Simulation summary

K₂Cu₂SiC₃ (I4mm, tetragonal) was studied in MS2 (remark: doubtful: it includes the strain energy of another functional's geometry), where its energy of mixing from KCuC2 and KCuSi2 in the P4/mmm structure equals 152.0 meV/atom.